Computed values

SevenNet-0 (machine-learned potential) run on hexagonal Ta2VMn3 intermetallic [P63/mmc, No. 194] finished: V/N = 14 Å^3/atom
Stillinger-Weber (force field) run on rhombohedral ordered Cd0.6Hg0.2Zn0.2S [R3m, No. 160] finished: Voigt–Reuss–Hill shear modulus = 36.93 GPa, VRH-averaged elastic modulus E = 94.28 GPa, elastic tensor component C11 = 124.2 GPa, elastic tensor component C12 = 44.49 GPa, elastic tensor component C13 = 42.06 GPa, elastic tensor component C33 = 127.2 GPa
PET-OMat-S (machine-learned potential) run on triclinic Pt4Co3NiGa4 intermetallic [P-1, No. 2] finished: aggregate shear-wave velocity VS = 2.084 km/s, Debye temperature ΘD from the average sound velocity = 291.8 K
r2SCAN+rVV10 run on L12 Ni3Sn [Pm-3m, No. 221], Cr on the Sn site, on 1 of 8 sublattice sites (remark: doubtful) finished: spin polarisation near the Fermi level = 10.03 %, total spin moment ms of the cell = 2.781 μ_B
HSE06 run on trigonal Zr6CuGa2 intermetallic [P31m, No. 157], Cd on the Ga site, on 1 of 12 sublattice sites (remark: doubtful: the cells may differ in a second way, such as a distortion that only some of them made, so their differences needn't come from the stated change) finished: electronic density of states near the Fermi level (within about 0.4 eV) = 0.789 states/eV per atom
LDA run on monoclinic PbSnSSe [Cm, No. 8], P on the Se site (next to 2 Pb and 3 Sn), on 1 of 6 sublattice sites finished: substitution energy E_sub = 1.5 eV
PET-OMat-S (machine-learned potential) run on monoclinic ordered In0.4Al0.6P0.8Sb0.2 [Cm, No. 8], (010) facet, film thickness 4.1 Å finished: surface formation energy = 0.5 J/m²
r²SCAN run on tetragonal Sr2CaLaIr intermetallic [P4/mmm, No. 123], neutral Ir vacancy, 30-atom host supercell, chemical potentials taken from the elemental phases finished: ΔEf = 1.2 eV
HISS run on TiPt5, (100) film, about 10 Å thick, with Ir for the outermost Pt finished: electron work function = 5.4 eV
GAM run on monoclinic nickel aluminum telluride Ni6AlTe2 [Cm, No. 8], neutral Te self-interstitial, 36-atom host supercell, chemical potentials taken from the elemental phases (remark: doubtful: it includes the strain energy of another functional's geometry) finished: ΔEf = 2.2 eV
r²SCAN run on hexagonal Sc3RuAl3Sn2 intermetallic [P-62m, No. 189], (10-10) facet, film thickness 6.0 Å finished: electron work function = 4.0 eV
r²SCAN run on tetragonal RhCoNiAl3 intermetallic [P4mm, No. 99], (110) facet, film thickness 6.2 Å (remark: doubtful: it includes the strain energy of another functional's geometry) finished: surface formation energy = 2.0 J/m²
GGA-PBEsol run on In2Se [C2/m], (110) surface, 7.8 Å film finished: surface formation energy = 0.3 J/m²
PBEsol+DMFT run on NiAlS2 [I-42d], Pt substituting for Ni, 25% Pt finished: largest screened d-shell local moment in the paramagnetic phase = 0.882 μ_B, largest equal-time local magnetic moment of any d shell = 1.066 μ_B
GGA-PBEsol run on aluminum nitride AlN, Na on the Al site, on 1 of 24 sublattice sites finished: total spin moment ms of the cell = 2 μ_B, largest local spin magnetic moment μ_spin = 0.332 μ_B
r²SCAN run on Na2MnTiS4 [P2/m], Fe substituting for Mn, 1 in 4 (remark: doubtful) finished: spin polarisation near the Fermi level = 36.96 %, total spin moment ms of the cell = 0.767 μ_B
PET-OMat-S (machine-learned potential) run on trigonal ordered Hg0.375Zn0.625S0.625Se0.375 [P3m1, No. 156], neutral Hg vacancy (site 3 of 3), 48-atom host supercell, chemical potentials taken from the elemental phases finished: ΔEf = 0.8 eV
r²SCAN run on monoclinic lead cadmium tin selenide Pb2CdSnSe4 [P2/m, No. 10], neutral Se antisite on the Cd site, supercell of 32 atoms finished: theoretical widest gap in the density of states around EF = 0.270 eV, theoretical highest occupied to lowest unoccupied eigenvalue gap = 0.270 eV
GGA-PBEsol run on double perovskite Ba2YOsO6, (110) facet, film thickness 11.8 Å (remark: not the ground state) finished: electronic density of states near the Fermi level (within about 0.2 eV) = 0.353 states/eV per atom, spin polarisation near the Fermi level = -27.86 %, largest local spin magnetic moment μ_spin = 1.196 μ_B
LDA run on Si2CGe [Fmm2], (110) surface, 9.7 Å film (remark: doubtful: it includes the strain energy of another functional's geometry) finished: surface formation energy = 1.2 J/m²
GGA-PBEsol run on tetragonal IrNiCu4 intermetallic [P4/mmm, No. 123] finished: electronic density of states near the Fermi level (within about 0.2 eV) = 0.792 states/eV per atom, Voigt–Reuss–Hill shear modulus = 70.54 GPa, VRH-averaged elastic modulus E = 189.9 GPa, elastic tensor component C11 = 301.5 GPa, elastic tensor component C12 = 156.9 GPa, elastic tensor component C13 = 183.8 GPa
r²SCAN run on Sc5Hf3N8 [R-3m] finished: electronic density of states near the Fermi level (within about 0.4 eV) = 0.188 states/eV per atom
GGA-PBEsol run on monoclinic strontium indium niobium oxide Sr2InNbO6 [P21/c, No. 14], (010) facet, film thickness 5.8 Å finished: ionization energy = 5.0 eV
r²SCAN run on tetragonal Pt2Sn intermetallic [I4/mmm, No. 139], Ni on the Pt site, on 1 of 16 sublattice sites finished: cell parameter a = 3.938 Å, c-axis length = 7.386 Å, mean distance between the dopant and its 8 nearest neighbours = 2.689 Å, volumetric strain based on volume per atom = -0.966 %